{"compound": "aqueous conversion of [Cu(C3H10N2)(H2O)3]²⁺ (square pyramidal, doublet, ligand bound by 2 amine N) to [Cu(C3H10N2)(H2O)4]²⁺ (octahedral, doublet, ligand bound by 2 amine N)", "system": "balanced by liquid water; ligand, in any protonation state: 1,3-diaminopropane", "method": "ωB97M-V/SMD//B3LYP-D4 with no outer waters", "remark": "not checked against measurements; a structure keeps a stray imaginary mode", "standard Gibbs energy change at 25 °C [kJ/mol]": 0.1}
{"compound": "the aqueous conversion of [Ni(HO2)2(H2O)4] (octahedral, triplet, ligand bound by 2 O, protonated at O ×2) to [Ni(HO2)2(H2O)3] (square pyramidal, triplet, ligand bound by 2 O, protonated at O ×2)", "system": "balanced by liquid water; ligand, in any protonation state: peroxide", "method": "ωB97M-V/SMD//B3LYP-D4 with no outer waters", "remark": "not checked against measurements", "standard Gibbs energy change at 25 °C [kJ/mol]": 9.4}
{"compound": "aqueous conversion of [Sr(H2PO4)(H2O)7]⁺ (square antiprismatic, singlet, ligand bound by 1 phosphoryl O, protonated at phosphoryl O ×2) to [Sr(H2PO4)(H2O)6]⁺ (capped trigonal prismatic, singlet, ligand bound by 1 phosphoryl O, protonated at phosphoryl O ×2)", "system": "balanced by liquid water; ligand, in any protonation state: phosphate", "method": "PBE0-D3(BJ)/SMD//B3LYP-D4 with no outer waters", "remark": "not checked against measurements", "standard Gibbs energy change at 25 °C [kJ/mol]": 1.5}
{"compound": "the aqueous conversion of [WO(H2PO4)2(OH)2(H2O)] (distorted octahedral, singlet, ligand bound by 2 phosphoryl O, protonated at phosphoryl O ×4) to [WO2(H2PO4)(H3PO4)(OH)(H2O)] (octahedral, singlet, ligand bound by 2 phosphoryl O, protonated at phosphoryl O ×5)", "system": "balanced by liquid water; ligand, in any protonation state: phosphate", "method": "LC-ωPBE-D3(BJ)/SMD//B3LYP-D4 with no outer waters", "remark": "not checked against measurements", "standard Gibbs energy change at 25 °C [kJ/mol]": -2.2}
{"compound": "aqueous conversion of [Cu(C7H3NO4)(H2O)]⁻ (distorted T-shaped, singlet, ligand bound by 1 carboxyl O and 1 ring N) to [Cu(C7H3NO4)(H2O)]⁻ (square planar, singlet, ligand bound by 2 carboxyl O and 1 ring N)", "system": "ligand, in any protonation state: dipicolinate", "method": "PBE0-D3(BJ)/SMD//B3LYP-D4 with no outer waters", "remark": "not checked against measurements", "standard Gibbs energy change at 25 °C [kJ/mol]": -2.4}
{"compound": "aqueous conversion of [Bi(NH3)3(H2O)3]³⁺ (roughly octahedral, singlet) to [Bi(NH3)3(H2O)5]³⁺ (dodecahedral, singlet)", "system": "stoichiometry completed with H₂O(l)", "method": "PBE0-D3(BJ)/SMD//B3LYP-D4 with no outer waters", "remark": "not checked against measurements", "standard Gibbs energy change at 25 °C [kJ/mol]": 9.4}
{"compound": "aqueous conversion of [Ni(HO2)(H2O)5]⁺ (octahedral, triplet, ligand bound by 1 O, protonated at O) to [Ni(HO2)(H2O)4]⁺ (square pyramidal, triplet, ligand bound by 1 O, protonated at O)", "system": "balanced by liquid water; ligand, in any protonation state: peroxide", "method": "ωB97M-V/SMD//B3LYP-D4 with no outer waters", "remark": "not checked against measurements", "standard Gibbs energy change at 25 °C [kJ/mol]": 19.5}
{"compound": "aqueous conversion of [Si(C4H4O6)(OH)3]⁻ (trigonal bipyramidal, singlet, ligand bound by 1 alcohol O and 1 carboxyl O, protonated at alcohol O and carboxyl O) to [Si(C4H3O6)(OH)2]⁻ (tetrahedral, singlet, ligand bound by 1 alcohol O and 1 carboxyl O, protonated at alcohol O)", "system": "balanced by liquid water; ligand, in any protonation state: L-tartrate", "method": "r2SCAN-D4/SMD//B3LYP-D4 with no outer waters", "remark": "not checked against measurements", "standard Gibbs energy change at 25 °C [kJ/mol]": 18.5}
{"compound": "aqueous conversion of [RuO2F(OH)(H2O)] (trigonal bipyramidal, triplet) to [RuOF(OH)3] (trigonal bipyramidal, singlet)", "system": "stoichiometry completed with H₂O(l)", "method": "PBE0-D3(BJ)/SMD//B3LYP-D4 with no outer waters", "remark": "not checked against measurements", "standard Gibbs energy change at 25 °C [kJ/mol]": -0.8}
{"compound": "aqueous conversion of [MoO2(HPO4)(H2PO4)(OH)(H2O)]²⁻ (distorted octahedral, singlet, ligand bound by 2 phosphoryl O, protonated at phosphoryl O ×3) to [MoO2(HPO4)(H2PO4)(OH)]²⁻ (square pyramidal, singlet, ligand bound by 2 phosphoryl O, protonated at phosphoryl O ×3)", "system": "balanced by liquid water; ligand, in any protonation state: phosphate", "method": "PBE0-D3(BJ)/SMD//B3LYP-D4 with no outer waters", "remark": "not checked against measurements", "standard Gibbs energy change at 25 °C [kJ/mol]": -0.1}
{"compound": "aqueous conversion of [Mn(NO3)(OH)(H2O)4] (octahedral, sextet, ligand bound by 1 O) to [Mn(NO3)(OH)(H2O)3] (octahedral, sextet, ligand bound by 2 O)", "system": "balanced by liquid water; ligand, in any protonation state: nitrate", "method": "ωB97M-V/SMD//B3LYP-D4 with no outer waters", "remark": "not checked against measurements", "standard Gibbs energy change at 25 °C [kJ/mol]": -5.0}
{"compound": "aqueous conversion of [Cd(HO2)3(H2O)2]⁻ (distorted trigonal bipyramidal, singlet, ligand bound by 3 O, protonated at O ×3) to [Cd(HO2)2(H2O2)(OH)(H2O)]⁻ (trigonal bipyramidal, singlet, ligand bound by 2 O and 1 OH, protonated at O ×3 and coordinated O)", "system": "balanced by liquid water; ligand, in any protonation state: peroxide", "method": "PBE0-D3(BJ)/SMD//B3LYP-D4 with no outer waters", "remark": "not checked against measurements", "standard Gibbs energy change at 25 °C [kJ/mol]": -3.6}